Formula, Symmetry, Theory, Remark, Result
intermetallic MoAl4, "I4/m, #87", SevenNet-0 (machine-learned potential), doubtful: it relaxed to a cell whose proportions differ from the given one's by over 8%, formation energy per atom -0.33 eV atom⁻¹
intermetallic V2Pt3Zn, "P4/mmm, #123", r²SCAN+rVV10, -, DOS within ~0.2 eV of EF 0.547 states/eV per atom